We ran r²SCAN on AuIn2Sn2 (C2/c) and found that its DOS near E_F (about ±0.2 eV) is 0.408 states/eV per atom.
When α-Si3N4 (P31c) (+0.8% biaxial strain in the (0001) plane) is calculated with LDA, the conduction-band effective mass is 0.70 mₑ. In experiments on Si3N4 (amorphous), the electron mass is 0.5 m_e (film, approximate value).
When tetragonal PbGeO2 (P4/nmm, #129) is calculated with HSEsol, the calculated bandgap is 1.9 eV.
We ran PBEsol on MgCdTe2 (I-42d) and found that its static relative permittivity is 10.
When stishovite (SiO2) (P42/mnm) is calculated with PBEsol (remark: doubtful), the energy relative to the Cmce phase is 54.14 meV per atom.
We ran PBEsol on hexagonal ZrSeTe (P-6m2, #187) and found that its calculated bandgap is 0.0 eV.
We ran PET-OMat-S+D3(BJ) (machine-learned potential) on orthorhombic ordered Sn1.5Ge1.5N4 (Imm2, #44) and found that its cell volume per atom is 12 A^3/atom.
When a two-dimensional crystal of Sn3HfSe6S2 (in-plane strain: +0.75%, biaxial) is calculated with PBEsol, the conduction band minimum below the vacuum level is 5.9 eV.